Simulation summary

[derived from our DFT code (r2SCAN) and from the RPA on formation and cohesion (on r2SCAN's orbitals)] zinc-blende copper(I) bromide: random-phase approximation energy of formation relative to the DFT value = -0.13 eV/atom
[derived from VASP (r2SCAN) and from the RPA on formation and cohesion (on r2SCAN's orbitals)] thoreaulite (SnTa₂O₆): random-phase approximation energy of formation relative to the DFT value = 0.06 eV/atom
[derived from our DFT code (r2SCAN) and from the RPA on formation and cohesion (on r2SCAN's orbitals)] C14 Laves phase Mg₂Cu₃Si: random-phase approximation energy of formation relative to the DFT value = 0.03 eV/atom
[derived from VASP (r2SCAN) and from the RPA on formation and cohesion (on r2SCAN's orbitals)] zinc-blende copper(I) chloride (space group F4̄3m, #216): random-phase approximation energy of formation relative to the DFT value = -0.08 eV/atom